Calculated properties

With r2SCAN, we obtain for RhAsTe [P213] a 1D u_rms(Rh) at 298 K of 0.058 Å, a 1D u_rms(As) at 298 K of 0.064 Å and a 1D u_rms(Te) at 298 K of 0.061 Å.
Calculations on AgAuGa₂Te₄ [I-4, No. 82] with r2SCAN+rVV10 yield a 1D u_rms(Ag) at 298 K of 0.173 Å, a 1D u_rms(Au) at 298 K of 0.199 Å, a 1D u_rms(Ga) at 298 K of 0.122 Å and a 1D u_rms(Te) at 298 K of 0.126 Å.